Computed values

- monoclinic Ag2CuIn4(001) surface (C2/m), 16.2 Å thick film: r2SCAN+rVV10+SOC density of states N(E) averaged over approximately E_F ± 0.2 eV 0.424 states/eV per atom
- trigonal Cs2BiF6 (P-3m1), neutral fluorine interstitial (F_i), supercell of 27 atoms: HSEsol (remark: doubtful: the average over energy may be far from the value at the Fermi level itself, and can even change the other way) density of states N(E) averaged over approximately E_F ± 0.4 eV 0.052 states/eV per atom
- cubic IrSbTe (P2_13): DFT-LDA volume 22 Å3/atom
- Pt3CuAl2 (P4/mmm), neutral Cu-on-Al antisite, 24-atom cell: HSE06 hybrid DFT density of states N(E) averaged over approximately E_F ± 0.4 eV 0.203 states/eV per atom
- ilmenite-type ZnGeO3, tantalum substituting for zinc (TaZn), 1 of 8 replaced: r2SCAN meta-GGA energy of substitution 1.5 eV
- hexagonal NbCrSi(10-10) surface (P-62m), 17.1 Å thick film: DFT (PBEsol) density of states N(E) averaged over approximately E_F ± 0.2 eV 0.617 states/eV per atom, spin polarization P close to the Fermi level -1.53 %, maximum spin magnetic moment on a single atom 1.700 Bohr magnetons
- CdMg3S3Se (Amm2): MS2 electron band mass 0.23 mₑ
- rhombohedral InAl4AsSb4 (R3m), neutral aluminum-on-arsenic antisite defect (AlAs), supercell of 70 atoms: HSE06 hybrid DFT (remark: doubtful: the k-mesh, or the interpolation on it, may be too coarse) calculated largest spacing between adjacent energy levels near the Fermi level 0.245 eV, total magnetization of the cell 2 Bohr magnetons
- tetragonal GaAl3P2As2 (P-4m2), germanium substituting for aluminum (GeAl) (next to 4 As), 1 of 12 replaced: r2SCAN meta-GGA cell length a 3.946 angstrom, unit-cell parameter c 11.16 angstrom, average of the 4 shortest interatomic distances from the doping site 2.517 angstrom, relative change in mean atomic volume 0.572 %
- trigonal Co6PdNi (P3m1): BEEF-vdW density of states N(E) averaged over approximately E_F ± 0.2 eV 0.967 states/eV per atom, spin polarization P close to the Fermi level -68.77 %, maximum spin magnetic moment on a single atom 1.798 Bohr magnetons
- monoclinic Bi2In2Sb2Te9 (C2/m), 2D sheet, layer count 1: HSE06+D3(BJ) calculated E_gap 0.7 eV
- rhombohedral Sc2Ge3S3Te3 (R3m), phosphorus substituting for sulfur (PS) (site 3 of 3), 11.1% P doping: r2SCAN meta-GGA density of states N(E) averaged over approximately E_F ± 0.4 eV 0.246 states/eV per atom